First-principles data

Crystal  Space group  System  Theory  Remark  Result
polar orthorhombic (Pca21) ZrO2 with Ba on 3.12% of the cation sites and compensating vacancies on 1.56% of the O sites  -  (111) film at +1% biaxial strain, one quasi-random Zr31BaO63 cell, uniform polarization reversal with the polar and spacer layers swapping roles  HSE06 on r²SCAN+rVV10 geometries  not checked against measurements  switching barrier 45.7 meV per formula unit
model SiOCH: methylated a-SiO$_{2}$, 2.8 Si-CH$_{3}$ nm⁻², 1.4 OH nm⁻²  -  reaction O-H* + BCl3 → O-BCl2* + HCl, 1.45 nm² cell  r²SCAN+rVV10  not checked against measurements; one patch of a glass that a learned potential made; the slab may have a lower form  reaction energy (from the separated reactants to the adsorbed products) -0.79 eV; reaction energy (from the separated reactants to the separated products) -0.67 eV; desorption energy of the gaseous product 0.13 eV
a-InGaZnO (In:Ga:Zn = 10:1:1)  -  O atom (bonded to 4 In at 2.09 to 2.30 Å), defect-free, quenched sample 3  HSE06 on r²SCAN geometries  such values missed their lab check; a learned potential made the glass  quadrupole coupling C_Q of ¹⁷O -2.99 MHz
InGaZnO$_{4}$ with an amorphous structure  -  O atom (bonded to 1 In, 1 Ga and 2 Zn; 3.75 Å from the defect) at interstitial H (charge -1; as a hydroxyl; nearest metals Zn at 2.4 Å, Ga at 2.4 Å, Zn at 2.5 Å, In at 2.7 Å and In at 2.8 Å)  r2SCAN meta-GGA  such values missed their lab check; a learned potential made the glass; metals trap two of the electrons, and in HSE06 such forms are almost never as stable as charge +1  quadrupole coupling C_Q of ¹⁷O -2.99 MHz; field-gradient asymmetry η 0.74
gas-phase dissociative ionization e⁻ + SiF3(acac) → SiF2(acac)⁺ + F + 2 e⁻  -  acac: acetylacetonato  PBE0-D3(BJ)//ωB97X-D3(BJ)  not checked against measurements  thermochemical threshold energy at 0 K 11.16 eV
bare W(110) surface  -  reaction [S]* + TaCl5 → Cl* + [S]TaCl4* at a full inhibitor layer of butanethiol (bound by BuSH → C4H9* + S* + ½ H2; 2.7 per nm²), 1.48 nm² cell, gas at 10 Pa  transition-state theory on rev-vdW-DF2//r²SCAN+rVV10  not checked against measurements; an unconfirmed saddle; with estimated vibrations  log10 of the rate constant of the reaction from the adsorbed state in s⁻¹ (400 °C) 4.3
Hf$_{0.5}$Zr$_{0.5}$O$_{2}$:(Al,Nb) in the polar Pca2₁ phase, on 12.5% and 12.5% of cation sites respectively  -  stress-free, one quasi-random Hf12Zr12Al4Nb4O64 cell, uniform polarization reversal with the polar and spacer layers swapping roles  DFT-LDA  not checked against measurements  energy of the reversed state relative to the start, with the dopants left in place 10.7 meV per formula unit; spontaneous polarization (half the charge switched along c) 46.4 μC/cm²
gaseous bis(diethylamino)silane (SiH2(NEt2)2)  -  C atom (bonded to 2 H, N and C; one of 4 alike), isolated molecule  r²SCAN ΔSCF on r²SCAN+rVV10 geometries  -  core-level C 1s binding energy (from the vacuum level, calibrated to one measured line) 291.14 eV; core-level C 1s binding-energy shift (relative to C bonded to 4 H in gaseous CH4) 0.30 eV; initial-state part of the C 1s shift (relative to C bonded to 4 H in gaseous CH4) 1.24 eV; final-state (screening) part of the C 1s shift (relative to C bonded to 4 H in gaseous CH4) -0.94 eV
a 6-atom Mo cluster on bare β-Si3N4(0001)  -  unreacted with the surface  HSE06+D3(BJ)//r²SCAN+rVV10  the same calculation in r2SCAN+rVV10 missed its lab check; an atom lies within the surface; the program warned about an electronic state; the surface is metastable, as it has a lower form; the flat form isn't level  energy of the heaped or upright form less the flat-lying form 0.79 eV
Td-niobium iridium tetratelluride  Pmn2$_{1}$  r2SCAN structure, axes a < b < c  LAK  without dispersion, so weakly bound layers or chains may lie too far apart; its Fermi surface is small, so slight doping could change this greatly  ballistic conductance per area (across the (111) plane) 0.0561 ×10¹⁵ S/m²
Si(100)-(2×1), with one H on each dimer atom  -  reaction Ru(PhEt)(Et-chd) → Ru(PhEt)* + Et-chd (Ru(PhEt)(Et-chd) = (1-ethyl-1,4-cyclohexadiene)(ethylbenzene)ruthenium), 1.18 nm² cell, gas at 10 Pa  transition-state theory on r²SCAN+rVV10  this method missed its lab check on sticking probabilities; a lower path may exist; from a constrained structure, not a true saddle; with estimated vibrations  Arrhenius activation energy of the reaction from the adsorbed state (250 °C) 0.44 eV; log10 of the prefactor of the reaction from the adsorbed state in s⁻¹ (250 °C) 10.5; log10 of the rate constant of the reaction from the adsorbed state in s⁻¹ (250 °C) 6.2; log10 of the reaction probability per collision (250 °C) -7.0
dissociation of adsorbed Ti(NH$_{3}$)I into adsorbed Ti(NH$_{3}$) and I on the N/Ti-terminated TiN(100) surface  -  -  rev-vdW-DF2  -  Ti-I distance in the transition state (breaking bond) 3.85 Å; magnitude of the transition state's imaginary frequency (rigid slab) 33 cm-1; net Bader charge on the adsorbate in the transition state 0.09 e; zero-point correction to the forward barrier -0.01 eV
thermal ALD of RuAl on Al-terminated RuAl(100) from Ru(Me-amd)2(CO)2, then Al(CH3)2Cl, then H2  -  doses: 10 Pa for 2 s then 100 Pa for 10 s then 100 Pa for 10 s, with 5 s purges, Me-amd: N,N'-dimethylacetamidinate  a mean-field microkinetic model on r²SCAN+rVV10//rev-vdW-DF2 (worse than guessing on published processes)  this model missed its lab check; depends on steps whose barriers are unknown; growth from the precursor alone may be false; the precursor already loosens a ligand as it lands; the model has no sink for the precursor's carbon, so any that stays limits growth; no growth of RuAl, with solid C favoured; that may be false, as this functional puts deposition too far uphill  net Al growth per cycle (100 °C) 0.00 atoms/nm²; net Ru growth per cycle (100 °C) 0.00 atoms/nm²
a-In-Ga-Zn-O (In:Ga:Zn = 1:3:2) containing an O_i defect  -  -  HSE06 (relaxed in HSE06)  a learned potential made the glass; not checked against measurements, and a related check on crystals missed  standard deviation over sites of the effective correlation energy U 0.29 eV
Sb substituting for Si at the coincidence interface of B20 CoSi(001) with Ta-terminated WC-type TaN(0001)  -  one solute atom per 1.54 nm², matched at 8:21 surface cells, rotated by 0°, TaN strained by -0.5% and -1.5%  DFT (PBEsol)  not checked against measurements; an idealized interface, with no sites tried inside the TaN; the interface was relaxed in a higher electronic state  segregation energy from a substitutional site in bulk CoSi (negative if bound) (most stable site) -1.18 eV
Mo(CO)4 adsorbed on Mo/N-terminated β-Mo2N(001)  -  -  rev-vdW-DF2  a bond is so stretched that an adsorbate may be little more than its pieces; a ligand is bound by another atom than usual  shortest bond from adsorbate Mo to surface N 2.17 Å; shortest bond from adsorbate Mo to surface Mo 2.64 Å; shortest bond from adsorbate C to surface Mo 2.12 Å; shortest bond from adsorbate O to surface Mo 2.20 Å; longest Mo-C bond length within the adsorbate 2.11 Å; longest C-O bond length within the adsorbate 1.35 Å
a-InGaZnO (In:Ga:Zn = 3:1:1)  -  O atom (bonded to 1 In and 3 Zn; 3.84 Å from the defect) at interstitial H (charge -1; as a hydroxyl; nearest metals Zn at 2.3 Å, Zn at 2.5 Å, In at 2.5 Å, In at 2.8 Å and Ga at 3.0 Å)  r2SCAN meta-GGA  not checked against measurements; a learned potential made the glass; metals trap two of the electrons, and in HSE06 such forms are almost never as stable as charge +1; includes a lasting rearrangement of the glass; without the cell's charged background, about 0.2 eV higher per unit of positive charge; with the core hole its sign may differ  initial-state O 1s binding-energy shift (relative to its element's mean in the defect-free film) -0.15 eV; initial-state O 1s binding-energy shift (relative to the same atom without the defect) 0.00 eV
dissociation of FeF$_{2}$ into FeF and F in the gas phase  -  -  PBE0-D3(BJ)//ωB97X-D3(BJ)  not checked against measurements; a ground state's spin is unsure  bond dissociation energy at 0 K 5.58 eV
gas-phase dissociative electron attachment e⁻ + HfI(NMe2) → HfI + NMe2⁻  -  -  ωB97M-V//ωB97X-D3(BJ)  not checked against measurements  thermochemical threshold energy at 0 K 3.64 eV
cubic BAs  F-43m  Ni on B's site, charge -1, 2 unpaired electrons, no free-carrier scattering, 1e20 defects/cm³  r²SCAN + T-matrix and Boltzmann transport  this method missed its lab check on dopants that give free carriers; leaves out scattering by the defect's spin or reorientation  reduction of the lattice thermal conductivity at 300 K 94 %; added thermal resistivity at 300 K 10 m K/kW
bare Mo(110) surface  -  reaction [C4H9S]* + SiH3(NiPr2) → NiPr2* + [C4H9S]SiH3 (SiH3(NiPr2) = (diisopropylamino)silane) at a full inhibitor layer of butanethiol (bound by BuSH → C4H9S* + ½ H2; 5.9 per nm²), 1.54 nm² cell, gas at 10 Pa  transition-state theory on optB88-vdW//r²SCAN+rVV10  not checked against measurements; from a constrained structure, not a true saddle; the final products' energy is unknown; with estimated vibrations  log10 of the net rate per site in s⁻¹, ignoring competing reactions (150 °C) -90.6; log10 of the net rate per site in s⁻¹, ignoring competing reactions (250 °C) -73.6; log10 of the net rate per site in s⁻¹, ignoring competing reactions (350 °C) -62.0
stack of two antiparallel SnS$_{2}$ monolayers slipping from the AbC AcB to the AbC BaC stacking sequence  -  at -2% biaxial strain, sites lettered from the bottom, anions in capitals  r²SCAN+rVV10  not checked against measurements  lattice constant (fixed at the lone layer's with this strain) 3.582 Å; change in the electrostatic potential step (vacuum above minus below) -4.2 mV; switchable 2D polarization (half the magnitude of the change in the vertical dipole per area) 0.019 pC/m; interlayer binding energy 15.77 meV/Å²; sliding barrier 14.45 meV per unit cell; sliding barrier per area 1.300 meV/Å²
amorphous In-Zn mixed oxide with a molar In-to-Zn ratio of 1:1  -  O atom (bonded to 4 In; 2.57 Å from the defect) at an O vacancy holding one H (charge +1; as H on metal; the missing O was bonded to 3 In and 1 Zn; nearest metals Zn at 2.0 Å, In at 2.2 Å, In at 2.2 Å, In at 2.7 Å and Zn at 3.3 Å)  r2SCAN meta-GGA  such values missed their lab check; a learned potential made the glass  quadrupole coupling C_Q of ¹⁷O 2.68 MHz; field-gradient asymmetry η 0.52
the aqueous cleavage of the Si-O bond of Si(OH)2F-OH by HF  -  3 further explicit waters, etchant at 1 mol/L, associative path  ωB97M-V/SMD//B3LYP-D4  this method missed its lab check  electronic energy of the reactant complex relative to the separated reactants -37.6 kJ/mol; electronic energy of the first transition state relative to the separated reactants (Si-F forms and 2 H transfers) -18.7 kJ/mol; electronic energy of the first intermediate relative to the separated reactants (adduct) -53.1 kJ/mol; electronic energy of the second transition state relative to the separated reactants (H transfer) -38.5 kJ/mol; electronic energy of the second intermediate relative to the separated reactants (adduct) -52.3 kJ/mol; electronic energy of the third transition state relative to the separated reactants (Si-O breaks) -46.1 kJ/mol
amorphous In-Zn mixed oxide with a molar In-to-Zn ratio of 1:3  -  Zn atom (neighbours O at 1.94, 1.95, 1.97 and 2.03 Å; H at 1.85 Å; nearest metal Zn at 2.70 Å; 1.85 Å from the defect) at interstitial H (charge 0; as H on metal; nearest metals Zn at 1.7 Å, Zn at 1.9 Å, In at 2.1 Å, In at 2.7 Å and Zn at 3.1 Å)  HSE06 on r²SCAN geometries  a learned potential made the glass; the structure isn't a minimum in HSE06; this form is never the stable one in HSE06  net s spin on the atom (in its PAW sphere) -0.009 electrons; net p spin on the atom (in its PAW sphere) -0.009 electrons; net d spin on the atom (in its PAW sphere) 0.043 electrons
boron nitride  F$\bar{4}$3m  Sn-on-B substitution ($\mathrm{Sn_{B}}$), charge +1, no free-carrier scattering, 1e20 defects/cm³  r²SCAN + T-matrix and Boltzmann transport  this method missed its lab check on dopants that give free carriers; the defect's scattering is probably a little low  lattice thermal conductivity at 200 K 369 W/(m K); lattice thermal conductivity at 400 K 283 W/(m K); lattice thermal conductivity at 600 K 248 W/(m K)
amorphous Al2O3 on amorphous InGa3Zn2O8  -  Ga atom (bonded to 4 O at 1.86 to 1.93 Å; 2.0 Å from the defect's centre; 0.9 Å into the amorphous Al2O3 from the interface) at an O vacancy with added 2 H (charge +2; 0.9 Å into the amorphous InGa3Zn2O8 from the interface) in a stack  HSE06 ΔSCF  atoms' shifts narrowly missed their lab check; one small model of the interface; includes a wider rearrangement of the stack; includes this model's interface dipole  core-level Ga 2p binding-energy shift (relative to the mean line inside the amorphous InGa3Zn2O8 without the defect) 0.67 eV
the gas-phase reaction Sn(NEtMe)4 + NH3 → Sn(NH2)(NEtMe)3 + HNEtMe  -  -  transition-state theory on r²SCAN-D4//PBE0-D3(BJ)  not checked against measurements; the barrier from the reactants' complex may be much higher  log10 of the rate per molecule in s⁻¹ under 100 Pa of the co-reactant (200 °C) -1.0; log10 of the rate per molecule in s⁻¹ under 100 Pa of the co-reactant (300 °C) -0.5; log10 of the rate per molecule in s⁻¹ under 100 Pa of the co-reactant (400 °C) -0.2
iridium  Fm$\bar{3}$m  B-steps, running along a close-packed direction with triangular microfacets, on the (111) surface, unreconstructed, one layer high, from the vicinal (331) surface with terraces 5.5 Å wide  DFT (PBEsol)  -  lowering of the step energy by relaxation (per period) 181 meV; number of missing neighbours per period (within 3.25 Å, beyond the terraces') 2; step period 2.71 Å; step height 2.21 Å
amorphous HfO2 with 6.7 OH per nm²  -  reaction O-H* + HfI4 → O-HfI3* + HI at a full inhibitor layer of butanethiol (bound by BuSH + OH* → C4H9S* + H2O; 3.3 per nm²), less one molecule per cell,, 1.19 nm² cell  r²SCAN+rVV10  not checked against measurements; one patch of a glass that a learned potential made; the separated products may be too high  reaction energy (from the separated reactants to the separated products) -0.51 eV
bare Ru(0001) surface  -  AlCl3 adsorbed, 1.01 nm² cell, gas at 10 Pa  transition-state theory on r²SCAN+rVV10  -  log10 of the equilibrium fractional coverage by the intact molecule, ignoring reactions (250 °C) 0.0
Si adatom on the mixed Pd/Si-terminated Pd$_{2}$Si(11$\bar{2}$1) surface (Fe$_{2}$P structure)  -  top atoms shifted to the lowest form found in the cut's own cell  DFT (PBEsol)  the same calculation in r2SCAN missed its lab check on pure metals' adatoms; the crystal distorts easily, so it may depend on the cell; the path runs obliquely to this direction  migration barrier (along [11-2]) 0.70 eV; activation energy of diffusion, formation plus migration (along [11-2], stoichiometric crystal at 300 °C) 1.54 eV; migration barrier (across [11-2]) 0.70 eV; activation energy of diffusion, formation plus migration (across [11-2], stoichiometric crystal at 300 °C) 1.54 eV